Simulation summary

rev-vdW-DF2 predicts that the band of the bend of CH bonded to two C and Ru (the 5th highest in wavenumber of 6 such; 2 modes per cell) at the reacting site after the step O-H* + RuCpEt(CO)2 → O-Ru(C5H5)(CO)2* + C2H6 on α-cristobalite SiO2(101) surface with 4.9 single silanol groups per nm² (1.6 nm² cell) (remark: such values missed their lab check in r2SCAN+rVV10; the product may have lower forms) has an ω_harm (intensity-weighted mean) of 920 cm^-1.